First-principles data

r²SCAN predicts that NaLaIn2Cl6 (R3, rhombohedral) has a volume per atom of 32 Å^3/atom.